DFT results

DFT (PBEsol) run on intermetallic Co2Pd3Ni in No. 156 (remark: without LO-TO splitting) finished: ω_max(Γ) = 315 1/cm
MACE-MPA-0 (machine-learned potential) run on PtCu2Al in F-43m (remark: without LO-TO splitting) finished: ω_max(Γ) = 260 1/cm
EAM (force field) run on intermetallic TiMoCu in No. 129 (remark: without LO-TO splitting) finished: ω_max(Γ) = 260 1/cm
DFT (PBEsol) run on tetragonal Heusler Rh2MnSb (remark: without LO-TO splitting) finished: ω_max(Γ) = 214 1/cm
DFT (PBEsol) run on strontium nickel silicide SrNi2Si in No. 59 (remark: without LO-TO splitting) finished: ω_max(Γ) = 403 1/cm
SevenNet-l3i5 (machine-learned potential) run on intermetallic Nb6Ru7 in No. 166 (remark: without LO-TO splitting) finished: ω_max(Γ) = 244 1/cm
EAM (force field) run on CoPt4Ni in P4/mmm (remark: without LO-TO splitting) finished: ω_max(Γ) = 237 1/cm
MACE-MPA-0 (machine-learned potential) run on intermetallic PdNi5 in No. 187 (remark: without LO-TO splitting) finished: ω_max(Γ) = 277 1/cm